Simulation summary

At the PET-OMat-S (machine-learned potential) level, Ca₂NBr (R3m, No. 160) shows a ΔH_f of -1.5 eV/atom.